Computed values

Q: What does r2SCAN give for SnZnLa2O6 (space group R-3)?
A: The first-order pressure coefficient of the electronic gap is 34.4 meV/GPa, the calculated band gap volume deformation potential is -5.33 eV, the calculated volume deformation potential of the minimum direct band gap is -5.30 eV and the modulus of hydrostatic compression is 155 GPa.

Task: estimate the r2SCAN result for V2Sr3O8 (space group R-3m).
Answer: first-order pressure coefficient of the electronic gap 14.7 meV/GPa, calculated band gap volume deformation potential -1.29 eV, calculated volume deformation potential of the minimum direct band gap -1.18 eV and modulus of hydrostatic compression 87.6 GPa